Calculated properties

- missing In atom with 3 H atoms added, near the boundary of amorphous HfO$_2$ on amorphous In$_2$O$_3$, z = 3.0 Å into amorphous In$_2$O$_3$, with z = 0 at interface 1: DFT-r2SCAN (remark: one site in one model; one charge is only metastable; the glass itself may hold the carrier; includes a wider rearrangement of the stack; the same calculation in HSE06 missed its lab check) transition level above valence band of amorphous In2O3 (+4/+3) -0.30 eV